Computed values

1. OsAl in Pm-3m, Cd migration by the vacancy mechanism, on Al's site, paired with a vacancy of Al, rich limits set by the pure elements or spontaneous vacancies, ignoring other compounds: RPBE on r2SCAN geometries (remark: the same calculation in r2SCAN missed its lab check; an upper bound; diffusion in real samples may be far faster) activation energy of diffusion with equilibrium vacancies (Os-rich) 5.06 eV, activation energy of diffusion with equilibrium vacancies (Al-rich) 5.79 eV
2. an O vacancy near the interface of amorphous HfO2 on amorphous SiO2, 1.3 Å into the amorphous HfO2 from interface 2, total charge 0, reaction: the O vacancy + H2 → 2 H on its cations: r2SCAN+rVV10 (remark: one path at one site in one model; not checked against measurements) energy of the initial state relative to the neutral site alone and H2 in the gas 1.26 eV, energy of the transition state relative to the neutral site alone and H2 in the gas 1.35 eV, energy of the final state relative to the neutral site alone and H2 in the gas -0.93 eV
3. pristine (-111) facet of m-HfO<sub>2</sub>, recoil ejection of O from the surface, kick 50° from the outward normal at a random open azimuth to the outermost O, which has 2 O-Hf bonds to the surface, 1.31 nm² cell at 0 K: HSE06 on r2SCAN geometries (remark: not checked against measurements) frozen-atom removal energy (to take neutral O far away with every atom frozen) 9.53 eV
4. In-Ga-Zn oxide (amorphous, 1:1:2 metal atomic ratio), Ga atom (neighbours O at 1.86, 1.93, 2.01 and 2.02 Å; H at 1.64 Å; nearest metal Zn at 3.11 Å; 1.64 Å from the defect) at interstitial H (charge -1; as H on metal; nearest metals Ga at 1.6 Å, In at 2.2 Å, Zn at 2.6 Å, Zn at 2.7 Å and Ga at 3.6 Å): HSE06 on r2SCAN geometries (remark: such values missed their lab check; a learned potential made the glass; usually not the lowest form at this charge; includes a lasting rearrangement of the glass) quadrupole coupling C_Q of ⁷¹Ga -17.0 MHz, field-gradient asymmetry η 0.45
5. the reaction CH2CH* → CH2* + CH* on Si-terminated HfSi(210) (axes b < c < a): harmonic transition-state theory on r2SCAN+rVV10//rev-vdW-DF2 (remark: the same calculation in rev-vdW-DF2 missed its lab check on barriers) log10 of the forward rate constant in s⁻¹ (200 °C) -4.6, log10 of the forward rate constant in s⁻¹ (300 °C) -1.5, log10 of the forward rate constant in s⁻¹ (400 °C) 0.8, log10 of the backward rate constant in s⁻¹ (300 °C, per site at unit coverages) -3.0
6. TiN(100) (clean surface), Cl atom (bonded to Hf, and to Ti of the surface; one of 2 alike) of intact adsorbed HfCp2Cl2, surface concentration Γ = 0.86 nm⁻²: r2SCAN ΔSCF on r2SCAN+rVV10 geometries (remark: its lab check passed, but had no case like this) core-level Cl 2p3/2 binding energy (from the Fermi level, calibrated to one measured line) 199.51 eV
7. In-Ga-Zn oxide (amorphous, 2:1:1 metal atomic ratio), O atom (bonded to 1 In and 2 Ga; 3.25 Å from the defect) at an O vacancy with one H 2.1 Å away (charge -1; as H on metal; the missing O was bonded to 2 In and 1 Ga; the metals nearest to the vacant site are Ga at 1.5 Å, In at 1.7 Å, In at 2.3 Å, Ga at 3.8 Å and In at 3.9 Å): LAK on r2SCAN geometries (remark: such values missed their lab check; a learned potential made the glass; metals trap two of the electrons, and in HSE06 such forms are almost never as stable as charge +1) quadrupole coupling C_Q of ¹⁷O 4.54 MHz
8. HBr adsorbed on fluorinated α-Al<sub>2</sub>O<sub>3</sub>(1-102) with 8.2 terminal F and 8.2 bridging F per nm², coverage 0.82 × 10¹⁴ cm⁻², molecular state: r2SCAN+rVV10 (remark: not checked against measurements; the surface is metastable, as it has a lower form) adsorption energy (negative if bound) -0.24 eV
9. Sc(OH)<sub>2</sub>(H<sub>2</sub>O)–NHSc(OH)<sub>2</sub>(H<sub>2</sub>O) + H<sub>3</sub>O⁺(aq) (Sc–N acid hydrolysis, ScN cluster model), hydrolysis reaction, 3 additional explicit waters, etchant concentration 1 mol/L: ωB97M-V/C-PCM//B3LYP-D4 (remark: this method missed its lab check; the metal has fewer neighbors than in many solids, so may react far more easily than its film; the metal may hold too few waters; ωB97M-V's barriers on metals are below measured ones; forms with a further bridge, which can be much lower, were left out) Gibbs energy barrier at 25 °C (largest rise from the reactants or any minimum reached first) 53.1 kJ/mol, log10 of the Eyring rate per bond in s⁻¹ (25 °C, 1 mol/L of etchant) 3.5
10. lateral Ge diffusion within the coincidence-lattice interface of Ir(111) on Ti-terminated TiN(111), commensurate 16:13 interface supercell, rotated 13.9°, TiN strained 0.8%/0.8%: RPBE (remark: the same calculation in r2SCAN missed its lab check; an idealized interface) energy of the substitutional Ge above the most stable state of Ge there 0.00 eV
11. wurtzite aluminum nitride, Zr<sub>Al</sub>-Ca<sub>Al</sub> pair, charge +1, spin 1/2, about C1 symmetry, nucleus: Zr with 4 N at 1.99 to 2.07 Å, part of the defect, 4.73 Å from the atom with the most spin: HSE06 hybrid DFT quadrupole coupling eQVzz/h of ⁹¹Zr -25.6 MHz, field-gradient asymmetry η 0.35, net spin on the atom (in its Voronoi cell) 0.000 electrons
12. pristine (111) facet of Al, ordered monolayer of the amine C8H19N (R-NH2 → RNH2*, R = octyl), packing density 3.63 molecules/nm², 1 per supercell: rev-vdW-DF2 number of gauche bonds in the tails 0 per cell, mean number of bonds to the surface 1 per molecule, bond length from the molecule's N to the surface's Al 2.14 Å
13. chd* → cyclo[CH<sub>2</sub>CHCHCHCHCH]* + H* on the (111) facet of Ir precovered with 6.8 Cl per square nanometre, 1.03 nm² cell, chd: 1,3-cyclohexadiene: harmonic transition-state theory on r2SCAN+rVV10//rev-vdW-DF2 (remark: the same calculation in rev-vdW-DF2 missed its lab check on clean surfaces' barriers; the barrier may be too high, as the path starts above the reactants' lowest state; the layer rearranges into a higher form than its reference, and a lower one may exist; any barrier to entering the layer is left out; may be too fast, as any rise to the separated fragments isn't counted) log10 of the reaction probability per collision from the gas (300 °C, if the layer doesn't block it) 0.0
14. thermal ALD of Ni on Ni(111) from Ni(dmap)2, then HCHO, doses: 10 Pa for 2 s then 100 Pa for 10 s, with 5 s purges, dmap: 1-dimethylamino-2-propoxide: a mean-field microkinetic model on r2SCAN+rVV10//rev-vdW-DF2 (worse than guessing on published processes) (remark: this model missed its lab check; the model has no sink for the precursor's carbon, so any that stays limits growth; no growth of Ni, with solid C favoured; that may be false, as this functional puts deposition too far uphill) net Ni growth per cycle (100 °C) 0.00 atoms/nm², net Ni growth per cycle (200 °C) 0.00 atoms/nm²
15. atomic Al adlayer on Rh(100), 1.16 nm² surface supercell: RPBE//rev-vdW-DF2 (remark: not checked against measurements) mean formation energy per adsorbate (0.9 per nm², against Al(s)) -1.43 eV, mean formation energy per adsorbate (3.4 per nm², against Al(s)) -1.43 eV, mean formation energy per adsorbate (5.2 per nm², against Al(s)) -1.41 eV, mean formation energy per adsorbate (6.9 per nm², against Al(s)) -1.41 eV, mean formation energy per adsorbate (8.6 per nm², against Al(s)) -1.39 eV, mean formation energy per adsorbate (10.3 per nm², against Al(s)) -1.35 eV
16. Au (gold) in Fm-3m, under (111)[1-10] shear, all other stress components relaxed: r2SCAN meta-GGA volume change (at 1.4% shear strain) 0.0 %, volume change (at 3.5% shear strain) 0.0 %, volume change (at 5.2% shear strain) 0.1 %, volume change (at 6.1% shear strain) 0.1 %, volume change (at 7% shear strain) 0.1 %, volume change (at 8.3% shear strain) 0.2 %
17. 4H-silicon carbide, Si<sub>C</sub>-C<sub>Si</sub> pair, minimum-energy configuration at every charge state: r2SCAN meta-GGA (remark: not checked against measurements) lowest principal value of the elastic dipole (positive if it expands the crystal) (charge +1, Fermi level at the valence band top) 0.2 eV, middle principal value of the elastic dipole (positive if it expands the crystal) (charge +1, Fermi level at the valence band top) 6.3 eV, highest principal value of the elastic dipole (positive if it expands the crystal) (charge +1, Fermi level at the valence band top) 10.9 eV
18. the gas-phase dissociative electron attachment e⁻ + Zr(NCO)(NMe2)3 → Zr(NCO)(NMe2)2⁻ + NMe2: ωB97M-V//ωB97X-D3(BJ) (remark: not checked against measurements) thermochemical threshold energy at 0 K 3.38 eV
19. orthorhombic Sb2Se3 in Pnma, K on Sb's site, on the 4c site with 6 Se neighbours at a mean 2.95 Å: DD-RSH-CAM distance from the K atom to its nearest neighbour, Se (charge 0) 3.08 Å, displacement of the K atom from the lattice site (charge 0) 0.69 Å, distance from the K atom to its nearest neighbour, Se (charge -2) 3.12 Å, displacement of the K atom from the lattice site (charge -2) 0.47 Å
20. Ti-N bond-breaking reaction in wet etching of an oxidized titanium nitride surface (modeled as the cluster Ti(OH)<sub>3</sub>-NHTi(OH)<sub>3</sub>) by aqueous H<sub>2</sub>SO<sub>4</sub>, 1 M pre-complexed etchant, +3 explicit H2O, new metal-ligand bond forms first: ωB97M-V/SMD//B3LYP-D4 (remark: this method missed its lab check; includes the metal's uptake of water; the metal may hold too few waters; forms with a further bridge, which can be much lower, were left out) Gibbs energy of the reactant complex relative to the separated reactants (25 °C) -87.8 kJ/mol, Gibbs energy of the first transition state relative to the separated reactants (Ti-O forms, 25 °C) -70.6 kJ/mol, Gibbs energy of the second transition state relative to the separated reactants (Ti-O forms, 25 °C) -83.2 kJ/mol, Gibbs energy of the third transition state relative to the separated reactants (Ti-N breaks, 25 °C) -71.6 kJ/mol
21. In-Ga-Zn oxide (amorphous, 4:1:1 metal atomic ratio), O atom (bonded to 2 In, 1 Ga and 1 Zn; 2.91 Å from the defect) at an O vacancy holding one H (charge +1; as H on metal; the missing O was bonded to 2 In and 1 Ga; nearest metals Ga at 1.7 Å, In at 2.4 Å, In at 2.6 Å, In at 3.3 Å and In at 3.6 Å): r2SCAN meta-GGA (remark: such values missed their lab check; a learned potential made the glass) quadrupole coupling C_Q of ¹⁷O -3.36 MHz, field-gradient asymmetry η 0.81
22. unsupported 6-cation-layer HfO<sub>2</sub> (-111) slab cleaved from the monoclinic P21/c phase, with 2 H2O taken up on each face, doped with 1 Al for Hf and 1 interstitial H per 44 Å² cell, dopants in the outermost cation layer: r2SCAN on r2SCAN+rVV10 geometries (remark: not checked against measurements; sensitive to the arrangement of H) change on doping in the vacuum-level step (face near the dopants minus far face) -0.17 eV
23. gas-phase ion-pair formation e⁻ + Ti(OMe)4(NHMe2) → Ti(OMe)3(NHMe2)⁺ + OCH3⁻ + e⁻: B2GP-PLYP-D3(BJ)//ωB97X-D3(BJ) (remark: not checked against measurements) thermochemical threshold energy at 0 K 7.06 eV
24. Ga<sub>2</sub>O<sub>3</sub> in the amorphous state, one triplet O2 molecule, at the minimum-energy site of one simulation cell, centre 2.59 Å from the closest atom of the guest-free glass, closest contact O···O = 2.58 Å: PBE0-D3(BJ) on r2SCAN+rVV10 geometries (remark: not checked against measurements; a learned potential made the glass; the search can miss sites where the gas takes an electron or reacts) solution energy (from the free gas, negative if bound) 0.18 eV